Computed values

With HISS, we obtain for a normal Si-Si linkage near the interface of Si-lattice-matched strained Si0.75Ge0.25(001) with SiO2 (1.6 Å into the Si0.75Ge0.25 from interface 1, total charge 0, reaction: Si-Si + NH3 → Si-NH2 + H-Si) (remark: one path at one site in one model; the bonds that change differ from those named; the start differs between HSE06 and r2SCAN; not checked against measurements) a forward reaction barrier of 2.77 eV and a total-energy change from initial to final state of 0.87 eV.
With RPBE, we obtain for a Si dangling bond (backed by three Si, a centre of the Pb family) near the interface of SiO2 on (001)-oriented Si (structure model 4) (1.3 Å into the Si from interface 1, total charge 0, reaction: Si• + H2 → Si-H + H) (remark: one path at one site in one model; the released atom ends up bonded, not free; the same calculation in HSE06 missed its lab check) a forward reaction barrier of 0.44 eV, a barrier height for the reverse reaction of 0.37 eV and a total-energy change from initial to final state of 0.07 eV.
Calculations on a Si dangling bond (backed by three N) near the interface of Si3N4 on the polar faces of Al0.25Ga0.75N (5.1 Å into the amorphous Si3N4 from interface 2, the N face, (000-1), of Al0.25Ga0.75N against Si3N4, total charge +1, reaction: Si-H + H on an anion → bare Si + H2) with HISS (remark: one path at one site in one model; the H2 is bound to the site; the reactants have a lower arrangement; not checked against measurements) yield a forward reaction barrier of 2.04 eV and a total-energy change from initial to final state of 1.37 eV.
Calculations on a regular Al-O bond near the interface of amorphous Al2O3 on amorphous InGaZnO4 (0.8 Å into the amorphous Al2O3 from interface 2, total charge 0, reaction: Al-O + H2 → Al-H + H-O) with r2SCAN+rVV10 (remark: one path at one site in one model; a doubtful saddle; no saddle lies above both ends; not checked against measurements) yield a forward reaction barrier of 0.56 eV and a barrier height for the reverse reaction of 0.00 eV.
With r2SCAN, we obtain for an ordinary germanium-germanium bond near the boundary between nitridated GeO2 and the Ge(001) surface (1.1 Å into the Ge from interface 2, total charge 0, reaction: among the atoms of Ge-Ge + HF, a step that breaks Ge-Ge and F-H and forms Ge-H, Ge-H and Ge-F) (remark: one path at one site in one model; a more direct path may be much lower; not checked against measurements) a forward reaction barrier of 1.71 eV and a barrier height for the reverse reaction of 1.15 eV.
With RPBE, we obtain for regular Al–O bond near the interface between amorphous InGaZn4O7 and amorphous Al2O3 on top of it (2.9 Å into the amorphous Al2O3 from interface 1, total charge 0, reaction: Al-O + H2O → Al-OH + H-O) (remark: one path at one site in one model; the bonds that change differ from those named; more than one step, with one saddle converged; not checked against measurements) a forward reaction barrier of 1.12 eV and a barrier height for the reverse reaction of 0.53 eV.
With HSE06, we obtain for three-coordinated Si defect (2 × Si, 1 × O neighbors) near the interface of Si(001) with HfSiO4 (0.6 Å into the Si from interface 2, the lower (001) face of Si against HfSiO4, total charge 0, reaction: Si• + HF → Si-F + H) (remark: one path at one site in one model; the released atom ends up bonded, not free; an end point may not be fully relaxed; more than one step, with one saddle converged; the path dips below its start; not checked against measurements) a forward reaction barrier of 1.18 eV.
Calculations on a Si dangling bond (backed by two Ge and one Si) near the interface of HfO2/SiO2 on Si0.75Ge0.25(001) strained to Si (0.6 Å into the Si0.75Ge0.25 from interface 4, the lower (001) face of Si0.75Ge0.25 against SiO2, total charge 0, reaction: Si-H + NH3 → Si-NH2 + H2) with HSE06 (remark: one path at one site in one model; the bonds that change differ from those named; an end point may not be fully relaxed; more than one step, with one saddle converged; not checked against measurements) yield a forward reaction barrier of 1.17 eV.
With r2SCAN, we obtain for a Si dangling bond backed by two C and one N near the nitrided SiO2/4H-SiC(11-20) interface (0.6 Å into the 4H-SiC from interface 1, total charge +1, reaction: Si-H + H on an anion → bare Si + H2) (remark: one path at one site in one model; the same calculation in HSE06 missed its lab check) a forward reaction barrier of 2.00 eV, a barrier height for the reverse reaction of 0.34 eV and a total-energy change from initial to final state of 1.66 eV.
Calculations on a regular Zn-O bond near the interface of amorphous SiO2 on amorphous InGaZnO4 (0.6 Å into the amorphous SiO2 from interface 1, total charge 0, reaction: Zn-O + HF → Zn-F + H-O) with RPBE (remark: one path at one site in one model; no saddle lies above both ends; not checked against measurements) yield a forward reaction barrier of 1.58 eV and a barrier height for the reverse reaction of 0.00 eV.
With HSE06, we obtain for a vacant O site near the interface of (001)-oriented monoclinic HfO2 on amorphous SiO2 (2.2 Å into the amorphous SiO2 from interface 1, total charge +1, reaction: among the atoms of Si-H-Si, a step that breaks Hf-O, Hf-O, Si-O, Si-O and Si-H and forms Si-Si and O-H) (remark: one path at one site in one model; a more direct path may be much lower; may include a change elsewhere in the stack; not checked against measurements) a forward reaction barrier of 3.48 eV.
With r2SCAN+rVV10, we obtain for regular Ga–O bond near the interface between amorphous In3GaZn2O8 and amorphous Al2O3 on top of it (0.4 Å into the amorphous Al2O3 from interface 1, total charge 0, reaction: Ga-O + H2O → Ga-OH + H-O) (remark: one path at one site in one model; may include a change elsewhere in the stack; not checked against measurements) a forward reaction barrier of 0.93 eV.